compound	symmetry	theory	result
Y2CoRh	P4/mmm	r²SCAN	bulk resistivity times mean free path along the axis where the product is largest 83.6 ×10⁻¹⁶ Ω m²
Sc2TiCo3 intermetallic	Cmmm	r²SCAN	bulk resistivity times mean free path along the axis where the product is largest 17.8 ×10⁻¹⁶ Ω m²; charge-current spin polarization Pj 68 %
La2Pd4CuSb3	P-4m2	r²SCAN	bulk resistivity times mean free path along the axis where the product is largest 63.2 ×10⁻¹⁶ Ω m²
lanthanum magnesium nickel silicide (LaMgNiSi2)	I-4m2	r²SCAN	bulk resistivity times mean free path along the axis where the product is largest 23.1 ×10⁻¹⁶ Ω m²
zirconium tin antimonide (ZrSnSb)	Fddd	r²SCAN	bulk resistivity times mean free path along the axis where the product is largest 36.6 ×10⁻¹⁶ Ω m²
CrMnFe2 intermetallic	Immm	r²SCAN	bulk resistivity times mean free path along the axis where the product is largest 27.6 ×10⁻¹⁶ Ω m²; charge-current spin polarization Pj 21 %
Ca2Co	C2/m	r²SCAN+rVV10	bulk resistivity times mean free path along the axis where the product is largest 57.0 ×10⁻¹⁶ Ω m²
Mn5Pd6In intermetallic	P2/m	r²SCAN	bulk resistivity times mean free path along the axis where the product is largest 28.3 ×10⁻¹⁶ Ω m²
yttrium iron germanide (YFeGe)	I4/mmm	r²SCAN	bulk resistivity times mean free path along the axis where the product is largest 29.7 ×10⁻¹⁶ Ω m²; charge-current spin polarization Pj -21 %
NbVPt2 intermetallic	Cmmm	r²SCAN	bulk resistivity times mean free path along the axis where the product is largest 11.9 ×10⁻¹⁶ Ω m²
tantalum gallium germanide (Ta5GaGe2)	I4/mcm	r²SCAN	bulk resistivity times mean free path along the axis where the product is largest 20.9 ×10⁻¹⁶ Ω m²
bismuth arsenide (BiAs3)	R-3m	r²SCAN+rVV10	bulk resistivity times mean free path along the axis where the product is largest 74.0 ×10⁻¹⁶ Ω m²
MgPdPt4	P21/m	r²SCAN	bulk resistivity times mean free path along the axis where the product is largest 13.5 ×10⁻¹⁶ Ω m²
ZnTi4N2S	P-6m2	r²SCAN	bulk resistivity times mean free path along the axis where the product is largest 30.4 ×10⁻¹⁶ Ω m²
Y6Cu8P8O3	C222	r²SCAN	bulk resistivity times mean free path along the axis where the product is largest 133 ×10⁻¹⁶ Ω m²
Ag5InSn2 intermetallic	I4/mmm	r²SCAN	bulk resistivity times mean free path along the axis where the product is largest 11.6 ×10⁻¹⁶ Ω m²
Hf3Zr3CrBi2 intermetallic	P-62m	r²SCAN	bulk resistivity times mean free path along the axis where the product is largest 57.4 ×10⁻¹⁶ Ω m²; charge-current spin polarization Pj 40 %
SrPd5Ag7 intermetallic	Imm2	r²SCAN	bulk resistivity times mean free path along the axis where the product is largest 24.5 ×10⁻¹⁶ Ω m²
Mg5Zn2In4 intermetallic	Pbam	r²SCAN	bulk resistivity times mean free path along the axis where the product is largest 16.9 ×10⁻¹⁶ Ω m²
CrRh2Ir intermetallic	Amm2	r²SCAN	bulk resistivity times mean free path along the axis where the product is largest 14.6 ×10⁻¹⁶ Ω m²
La2IrAg intermetallic	P21/m	r²SCAN	bulk resistivity times mean free path along the axis where the product is largest 24.4 ×10⁻¹⁶ Ω m²
chromium boride (Cr2B)	Pnma	r²SCAN	bulk resistivity times mean free path along the axis where the product is largest 22.2 ×10⁻¹⁶ Ω m²
scandium gallium silicide (ScGaSi)	C2/m	r²SCAN	bulk resistivity times mean free path along the axis where the product is largest 28.2 ×10⁻¹⁶ Ω m²
Rh4Al21	Cmce	r²SCAN	bulk resistivity times mean free path along the axis where the product is largest 163 ×10⁻¹⁶ Ω m²